DFT results

Q: What does vdW-DF3-opt1 give for Na2PdS2 (Cmc21)?
A: The harmonic average of the effective mass of holes over crystal directions is 1.728 m₀.

Task: estimate the WC result for Pb2Hf2ZrO8 (C2/m) (at 10 GPa).
Answer: harmonic average of the effective mass of holes over crystal directions 0.732 m₀

Task: estimate the DFT (r2SCAN) result for Pb3MoO6 (C2/m).
Answer: harmonic average of the effective mass of holes over crystal directions 0.576 m₀ and median photon energy hν for optical transitions 4.597 eV

Task: estimate the DFT-LDA result for Cs2MnBr4 (I4/mmm) (remark: not the ground state).
Answer: harmonic average of the effective mass of holes over crystal directions 0.514 m₀ and max. atomic spin moment m_s 4.294 μ_B

Task: estimate the DFT (PBEsol) result for Mg4SnSiO8 (P3m1).
Answer: harmonic average of the effective mass of holes over crystal directions 3.388 m₀

Task: estimate the DFT (r2SCAN) result for Ba2Ag2S2Se (C2/m).
Answer: harmonic average of the effective mass of holes over crystal directions 0.857 m₀

Q: What does r2SCAN+rVV10 give for ordered GeSe0.25Te0.75 (Pm) (+1.6% uniaxial strain along [100], other dimensions held)?
A: The harmonic average of the effective mass of holes over crystal directions is 0.152 m₀, the energy relative to the unstrained structure is 1.069 meV/atom and the axial stress under uniaxial loading (tensile positive) is 0.897 GPa.

Q: What does DFT (PBEsol) give for CaAgTeF (P4/nmm) (+0.5% uniaxial strain along [001]) (remark: doubtful)?
A: The harmonic average of the effective mass of holes over crystal directions is 0.410 m₀.